Calculated properties

## PtCu<sub>2</sub> (space group P-3m1)
WC results
density of states within about 0.2 eV of the Fermi level: 0.363 states/eV per atom
mean Fermi velocity: 8.140 10⁵ m/s

## VSn<sub>4</sub>S<sub>10</sub> (space group P-3m1)
rMS-RPBEl results
net magnetic moment: 0.07 μB/atom

## Co5Cu (space group P2/m), +3% biaxial strain in the (010) plane, other dimensions held
TPSS results
net magnetic moment: 1.41 μB/atom

## Ca<sub>8</sub>Mg<sub>6</sub>AlCd (space group Cmmm)
PBEsol results
formation energy: -0.14 eV/atom

## BiVCl<sub>6</sub> (space group R-3), uniaxially strained by +1% along [0001]
r2SCAN results
largest spin moment on one atom: 1.862 μB
energy relative to the unstrained cell: 0.272 meV/atom
uniaxial stress, positive in tension: 0.418 GPa

## Rh<sub>3</sub>Cu<sub>2</sub> (space group R-3m)
r2SCAN+SOC results
density of states within about 0.2 eV of the Fermi level: 1.032 states/eV per atom

## FePS (space group P2<sub>1</sub>/c)
r2SCAN results
calculated band gap: 0.67 eV
measured: band gap 0.25 eV (arsenopyrite type, ceramic, thermal gap, from resistivity above 500 K, resistivity vs temperature)

## C<sub>12</sub>H<sub>18</sub>Cd<sub>2</sub>Cl<sub>4</sub>N<sub>6</sub>Te<sub>2</sub> (space group P-1)
OFR2 results
hole mass (harmonic mean over directions): 1.652 m_e

## CuFeBr<sub>2</sub>I<sub>2</sub> (space group P1), (010) plane strained biaxially by +1%
r2SCAN+rVV10 results
remark: doubtful: it relaxed to a cell whose proportions differ from the given one's by over 8%
volume: 31.5 Å³/atom

## rhombohedral BiFeO3 (space group R3c), +2% biaxial strain in the (11-20) plane
mTASK results
net magnetic moment: 0.00 μB/atom
measured: BiFeO3 (perovskite): saturation moment per atom 0.01 μB (in a saturating field, 5 K, weak ferromagnetism of canted antiferromagnet, epitaxial film, SQUID magnetometry)

## ZrFeCo<sub>4</sub> (space group F-43m)
EAM (force field) results
volume: 12.6 Å³/atom

## Sn6SSeTe4 (space group Cm)
r2SCAN results
remark: doubtful: it relaxed to a cell whose proportions differ from the given one's by over 8%
formation energy: -0.23 eV/atom